{"compound": "amorphous Ga-Zn oxide (Ga:Zn = 2:1)", "system": "O atom (bonded to 2 Ga and 1 Zn; 3.58 Å from the defect) at an O vacancy (charge 0; the missing O was bonded to 3 Ga; nearest metals Ga at 1.5 Å, Ga at 1.9 Å, Ga at 2.2 Å, Ga at 3.1 Å and Zn at 3.4 Å)", "method": "DFT (r2SCAN)", "remark": "such values missed their lab check; a learned potential made the glass; includes a lasting rearrangement of the glass", "NQCC C_Q for ¹⁷O [MHz]": 5.36, "asymmetry ηQ of the quadrupole coupling tensor": 0.29}
{"compound": "SiH3 adsorbed on Rh(211) precovered with 3.7 Si per nm²", "system": "1.07 nm² cell", "method": "r2SCAN+rVV10//rev-vdW-DF2", "remark": "the same calculation in rev-vdW-DF2 missed its lab check on clean surfaces; an adsorbed state may be short-lived; the slab's lower magnetic state isn't used", "formation energy referenced to gas-phase SiH4 and H2 [eV]": -2.79}
{"compound": "Si(NH2)3-NH2 + H2O reaction in aqueous solution (Si–N cleavage, silicon nitride cluster model)", "system": "model with 6 extra explicit waters, reacting associatively in pure water", "method": "ωB97M-V/C-PCM//B3LYP-D4", "remark": "this method missed its lab check; the change with temperature is unreliable; ωB97M-V's Si-N barriers are far below those from measured etch rates", "common logarithm of the transition-state theory (TST) rate per bond per second in pure water at 80 °C": -1.4, "common logarithm of the transition-state theory (TST) rate per bond per second in pure water at 160 °C": -0.3}
{"compound": "V_O+H complex in a-SnZnO with Sn:Zn = 1:1", "system": "site-averaged", "method": "DD-PBE0", "remark": "a learned potential made the glass; not checked against measurements; in r2SCAN it would probably ionise first at some sites", "Ea,min of the single hop from H on metal to hydroxyl, q = +1 [eV]": 0.96}
{"compound": "baddeleyite-type HfO2", "system": "Tc on Hf's site, charge 0, spin 3/2, about C1 symmetry, nucleus: O with 1 Tc at 1.93 Å and 2 Hf at 2.06 to 2.16 Å, 1.93 Å from the atom with the most spin", "method": "DD-PBE0 on HSE06 geometries", "isotropic part of the ¹⁷O hyperfine tensor [MHz]": -1.31, "anisotropic ¹⁷O hyperfine coupling constant b (A∥ = a + 2b) [MHz]": 3.65, "¹⁷O nuclear quadrupole coupling e²Qq/h [MHz]": -3.33, "net spin within the atom's Voronoi cell [electrons]": 0.118}
{"compound": "isolated TiO2(101) slab of 6 cation layers cleaved from bulk anatase (I41/amd)", "system": "2×1 cell, bare, doped with 2 N for O and 1 O vacancy per 39 Å² cell, dopants in the middle layers", "method": "r2SCAN+rVV10", "remark": "not checked against measurements", "average number of cations bonded to N": 3, "mean N bond distance [Å]": 1.875, "mean QTAIM charge of N [e]": -1.36, "nearest-neighbor N–N distance [Å]": 2.51, "d_min(N–V_O) [Å]": 2.20, "mean bond-vector change far from the dopant atoms [Å]": 0.02}
{"compound": "aqueous-phase HF attack cleaving the Sn–N linkage of the Sn(OH)3-NHSn(OH)3 cluster representing an oxidized tin nitride surface", "system": "3 additional explicit water molecules, 1 M etchant, pathway in which the metal first binds the incoming group", "method": "ωB97M-V/SMD//B3LYP-D4", "remark": "this method missed its lab check; the metal has fewer neighbors than in many solids, so may react far more easily than its film; the metal may hold too few waters; ωB97M-V's barriers on metals are below measured ones; forms with a further bridge, which can be much lower, were left out", "largest free energy barrier at 25 °C measured from the reactants or any preceding minimum [kJ/mol]": 69.3, "lg(k/s⁻¹) per bond from Eyring theory at 25 °C and c(etchant) = 1 mol/L": 0.7}
{"compound": "Si(111) with a full layer of Cl, one on each top Si atom", "system": "etch step (*Si)2SiCl2 → the surface without it + SiCl2(g) (SiCl2 leaving; once the site has reacted with 1 Cl2), lateral cell area of 1.15 nm²", "method": "r2SCAN+rVV10", "remark": "this method missed its lab check on barriers; a structure isn't fully relaxed; an adsorbed atom starts beneath the surface; includes the strain of a crowded layer; its electronic state is in doubt; other bonds change too", "reverse barrier from the adsorbed products [eV]": 0.67}
{"compound": "NbAl3", "space_group": "I4/mmm", "system": "point defect Os_Al, lowest-energy inequivalent site", "method": "PBEsol on r2SCAN geometries", "remark": "not checked against measurements", "solution energy of Os relative to bulk Os and bulk Al [eV]": 1.62}
{"compound": "gaseous Si(OH)(OEt)3", "system": "name: triethoxy(hydroxy)silane", "method": "binary-encounter-Bethe (BEB) theory on G0W0 levels//ωB97X-D3(BJ)", "remark": "not checked against measurements", "total ionisation cross section σ_ion for 100 eV electrons [Å²]": 26.9, "total ionisation cross section σ_ion for 200 eV electrons [Å²]": 21.9, "total ionisation cross section σ_ion for 500 eV electrons [Å²]": 13.1, "total ionisation cross section σ_ion for 1000 eV electrons [Å²]": 8.02}
{"compound": "ZrO2 in the polar orthorhombic (Pca2₁) phase with anion-site C (1.56%) and compensating vacancies on 1.56% of the O sites", "system": "no applied stress or strain, modeled with a Zr32CO62 cell", "method": "DFT-LDA", "εr^S (static, mean)": 27.3, "long-axis (a) static dielectric constant, strain-clamped": 21.4, "ε22^S (static)": 29.1, "static dielectric constant parallel to the polarization axis c at constant strain": 31.2}
{"compound": "Pd2Al3", "space_group": "P-3m1", "system": "free-standing [2-1-10] NW (diameter 0.49 nm), Al3Pd2 per period, 5 atoms in total", "method": "DFT (r2SCAN)", "bond deficit of the ideal cut normalised to the bulk bond count (r_cut = 3.08 Å) [%]": 50, "fraction of atoms with CN < CN_bulk in the ideal bulk-truncated structure [%]": 100}
{"compound": "α-quartz SiO2", "space_group": "P3_221", "system": "Ge_Si–Na_i, M_tot = 0 μ_B at q = +1, M_tot = 1 μ_B at q = 0, metastable state at q = +1", "method": "DD-r2SCAN", "remark": "one charge is never the lowest (negative U)", "generalized coordinate change ΔQ, charge states +1/0 [amu^½ Å]": 8.23, "maximum atomic displacement between charge states +1 and 0 [Å]": 0.84}
{"compound": "gas-phase ligand transfer Co(acac)2 + BCl3 -> Co(acac)Cl + BCl2OC(CH3)(CHC(CH3)(O))", "system": "acac: acetylacetonate", "method": "ωB97X-D3(BJ)", "entropy change of the reaction at 298 K and 1 bar [J/(mol K)]": 12.8, "reaction zero-point energy change ΔE_ZPE [kJ/mol]": 4.7}
{"compound": "the gas-phase dissociation BMe2(acac) → BMe(acac) + CH3", "system": "acac: acetylacetonato", "method": "CCSD(T)//ωB97X-D3(BJ)", "remark": "not checked against measurements", "bond dissociation energy (BDE) at 0 K [eV]": 2.26}
{"compound": "gas-phase dissociation Sn(hmds)(OH)⁺ → Sn(OH) + hmds⁺ (rearranged)", "system": "hmds: bis(trimethylsilyl)amido", "method": "ωB97M-V//ωB97X-D3(BJ)", "remark": "not checked against measurements", "D(0 K) [eV]": 1.28}
{"compound": "Ge", "system": "P_Ge–P_Ge, spin-polarized, total moment 0 μB at charge state +2 and 1 μB at charge state +1", "method": "r2SCAN + one-dimensional multiphonon theory with HSE06 coupling", "remark": "the pair isn't bound at some charges; one charge would lose its carrier to a band; the carrier changes its orbital on the way; from an extrapolated curve; near or past the s-wave limit, so it only shows fast capture; such values missed their lab check badly, and real capture can be far faster", "direct multiphonon electron capture cross-section at 300 K, charge state +2 [cm²]": 2e-13}
{"compound": "otherwise hydrogen-covered silicon (001)-(2×1) surface with SB steps in the rebonded configuration", "system": "reaction Cl* + H* → HCl(g) (recombinative desorption) at the two atoms of the upper terrace's last dimer (Si-Cl and Ge-H), 4.73 nm² slab cell", "method": "HSE06-D3(BJ)//r2SCAN+rVV10", "remark": "r2SCAN+rVV10 missed its lab check on barriers; no saddle was found", "forward reaction barrier, Ea,fwd [eV]": 2.61}
{"compound": "substitutional Al impurity at a lattice site 3.1 Å beneath the (100) surface of W", "method": "rev-vdW-DF2", "Al z-coordinate relative to the top atoms of the clean slab (positive towards vacuum) [Å]": -3.09, "off-site displacement of Al [Å]": 0.03, "shortest d(Al–W) [Å]": 2.73, "net Bader charge of Al [e]": 1.43, "maximum host-atom displacement Δr_max [Å]": 0.10}
{"compound": "the aqueous cleavage of the Si-Ge bond of Si(OH)3-Ge(GeH3)3 (a cluster model of SiGe) by water", "system": "3 further explicit waters, in pure water, associative path", "method": "r2SCAN-D4/SMD//B3LYP-D4", "remark": "this method missed its lab check", "G_rel of intermediate 3 (bond cleaved, new substituent on the central atom, 25 °C, zero at isolated reactants) [kJ/mol]": 22.1, "ΔG‡ of TS4 (H transfer) measured from the separated reactants at 25 °C [kJ/mol]": 20.8, "ΔG(separated reactants → product complex) at 25 °C [kJ/mol]": -77.2}
{"compound": "gaseous Ti(vinyl)4", "system": "name: tetravinyltitanium", "method": "CCSD(T)//ωB97X-D3(BJ)", "remark": "not checked against measurements", "vertical IP [eV]": 9.48, "adiabatic IP (cation undergoes rearrangement) [eV]": 5.20}
{"compound": "gas-phase reaction Cu(acac)2 + NH2 → Cu(CH3C(O)CHC(CH2)O)(acac) + NH3", "system": "acac: acetylacetonate", "method": "ωB97M-V//ωB97X-D3(BJ)", "remark": "this method missed its lab check on transition metals' reaction enthalpies", "ΔrH(298 K) [kJ/mol]": -51.1, "reaction free energy ΔG at 100 °C and 1 bar [kJ/mol]": -52.7, "reaction free energy ΔG at 200 °C and 1 bar [kJ/mol]": -53.4, "reaction free energy ΔG at 300 °C and 1 bar [kJ/mol]": -54.2, "reaction free energy ΔG at 400 °C and 1 bar [kJ/mol]": -55.1}
{"compound": "MgAl2O4 spinel", "system": "point defect Bi_Mg", "method": "G0W0 from r2SCAN + r2SCAN relaxation energies", "remark": "spin-orbit coupling matters here, and is left out; an unsure finite-size correction; the carriers may be the host's own; a charge may not be stable; the host's gap may be too narrow; not converged with the cell's size; not checked against measurements", "charge-state transition level (+3/+2) referenced to the VBM [eV]": 1.18}
{"compound": "CO* → C* + O* on CO-precovered Ir(211) (9.1 CO/nm²)", "system": "simulation cell of 1.09 nm² in the surface plane", "method": "harmonic transition-state theory on optB88-vdW//rev-vdW-DF2", "remark": "the same calculation in rev-vdW-DF2 missed its lab check on clean surfaces' barriers", "log10 kf(200 °C) in s⁻¹": -17.0, "log10 kf(300 °C) in s⁻¹": -11.8, "log10 kf(400 °C) in s⁻¹": -8.2, "log10 kb (s⁻¹ per site, unit coverages) at 300 °C": 4.2, "common logarithm of the reaction probability per surface collision from the gas phase at 300 °C, layer blocking not included": -14.8}
{"compound": "hydroxylated (001) face of monoclinic-phase ZrO2 bearing 7.5 bridging OH groups per square nanometer", "system": "N atom (in C9H24N3Zr; bonded to 2 C and Zr, and to Zr of the surface) of the adsorbed product of the step O-H* + Zr(NEtMe)4 → O-Zr(NEtMe)3* + HNEtMe, coverage = 0.93/nm2", "method": "r2SCAN ΔSCF on r2SCAN+rVV10 geometries", "remark": "not checked against measurements; the product may have lower forms", "N 1s core-level shift with respect to N bound to 2 C and Zr in gaseous Zr(NEtMe)4 [eV]": -0.07, "initial-state part of the N 1s shift (relative to N bonded to 2 C and Zr in gaseous Zr(NEtMe)4) [eV]": 0.90, "final-state (screening) part of the N 1s shift (relative to N bonded to 2 C and Zr in gaseous Zr(NEtMe)4) [eV]": -0.97}
{"compound": "F interstitial in amorphous In-Ga-Zn-O (In:Ga:Zn = 1:1:2)", "system": "site where it relaxes to a fluoride ion in charge state -1, d(F–Zn) = 1.95, 2.47 Å, d(F–Ga) = 2.00 Å, EF = E_CBM, μ_F = ½E(F2)", "method": "DFT (r2SCAN)", "remark": "a learned potential made the glass; not checked against measurements; one site in one model", "energy of formation for charge state -1 [eV]": -2.87}
{"compound": "wet-etch step in which aqueous OH⁻ breaks the Si-Ge bond of the SiGe cluster model SiH2(GeH3)-GeH3", "system": "microsolvated with 1 extra H2O, 1 mol·L⁻¹ etchant, associative (via adduct)", "method": "LC-ωPBE-D3(BJ)/SMD//B3LYP-D4", "remark": "this method missed its lab check; the change with temperature is unreliable; with so few waters the barrier may be far off; ωB97M-V's barriers for Ge and SiGe are far above those from measured etch rates", "lg(k/s⁻¹) per bond from Eyring theory at 80 °C and c(etchant) = 1 mol/L": 5.1}
{"compound": "amorphous InGaO_x (In/Ga = 2/1)", "system": "O atom (bonded to 3 In; 1.90 Å from the defect) at interstitial H (charge -1; as a hydroxyl; nearest metals Ga at 2.5 Å, In at 2.7 Å, In at 2.8 Å, In at 3.0 Å and In at 3.1 Å)", "method": "LAK on r2SCAN geometries", "remark": "such values missed their lab check; a learned potential made the glass; it may ionize in a larger cell; metals trap two of the electrons, and in HSE06 such forms are almost never as stable as charge +1; includes a lasting rearrangement of the glass", "NQCC C_Q for ¹⁷O [MHz]": 3.03}
{"compound": "aqueous conversion of [TiO(C2H6O2)(H2O)3]²⁺ (distorted octahedral, singlet, ligand bound by 2 alcohol OH, protonated at coordinated alcohol O ×2) to [TiO(C2H6O2)(H2O)4]²⁺ (octahedral, singlet, ligand bound by 1 alcohol OH, protonated at alcohol O and coordinated alcohol O)", "system": "balanced by liquid water; ligand, in any protonation state: ethylene glycol", "method": "r2SCAN-D4/SMD//B3LYP-D4 with no outer waters", "remark": "not checked against measurements", "standard Gibbs free energy change at 25 °C [kJ/mol]": 10.4}
{"compound": "loss of one I atom from adsorbed MoO2I2 to the surface, forming MoO2I* and I*, on Si-terminated Mo5Si3(110)", "method": "harmonic transition-state theory on r2SCAN+rVV10//rev-vdW-DF2", "remark": "the same calculation in rev-vdW-DF2 missed its lab check on barriers; close to its periodic image, so may depend on the cell's size; it probably has a faster way to split; no saddle, as the path falls straight to the products", "log10 kf(200 °C) in s⁻¹": 10.1, "log10 kf(300 °C) in s⁻¹": 10.4, "log10 kf(400 °C) in s⁻¹": 10.6, "log10 kb (s⁻¹ per site, unit coverages) at 300 °C": 3.6, "log₁₀ of the surface reaction probability per collision from the gas phase at 300 °C": 0.0}
{"compound": "vacancy-compensated Zn-doped Hf0.5Zr0.5O2 in the antipolar Pbca structure, 3.12% Zn on cation sites, 1.56% V_O on O sites", "system": "lattice-matched to the polar phase's (111) plane under -2% biaxial strain, own minimum-energy orientation, cation disorder from a single Zr16Hf15ZnO63 SQS", "method": "HSE06 on r2SCAN+rVV10 geometries", "remark": "not checked against measurements", "highest occupied electronic level measured from that of the polar Pca2_1 film, with energies lined up at the anions [eV]": -0.14, "conduction band edge relative to that of the polar Pca21 film, with levels aligned at the anions [eV]": 0.06}
{"compound": "transition state for the gas-phase abstraction reaction IrCl(CO)3 + SiH3 → Ir(CO)3 + SiH3Cl", "system": "along the doublet reaction coordinate", "method": "ωB97X-D3(BJ)", "imaginary frequency magnitude [cm^-1]": 150, "r_Ir–Si (extra reactant–reactant bond) [Å]": 2.64, "Mayer bond order for the additional inter-reactant Ir-Si bond": 0.47, "net Hirshfeld charge on the first reactant moiety [e]": -0.03, "net spin population (α − β) on the first reactant moiety": 0.90}